First-principles data

- N dangling bond (backed by two Si and one Al) with Se in place of the N near the interface of Si3N4 on the polar faces of Al0.25Ga0.75N, 1.1 Å into the amorphous Si3N4 from interface 1, the metal face, (0001), of Al0.25Ga0.75N against Si3N4: r2SCAN (remark: one site in one model; shallow levels aren't counted; a stable charge may be missing) stable charge with the Fermi level at the VBM of Al0.25Ga0.75N 1 e, stable charge with the Fermi level at the CBM of Al0.25Ga0.75N 0.00 e